Computed values

## YCuSn (P4/nmm)
r2SCAN results
intrinsic resistivity at 300 K: 30.1 micro-ohm cm

## TiNbP2 (R3m)
r2SCAN results
intrinsic resistivity at 300 K: 35.2 micro-ohm cm